First-principles data

Q: What does rigid-ion Morse (force field) give for an ilmenite CoTiO$_{3}$(0001) slab (t$_{film}$ = 18.4 Å)?
A: The surface energy is 0.98 J/m².

Task: estimate the RPBE result for a W$_{3}$Ge$_{2}$Si$_{4}$(100) slab (C2/m) (t$_{film}$ = 17.9 Å) (remark: doubtful: it includes the strain energy of another functional's geometry).
Answer: surface energy 2.28 J/m²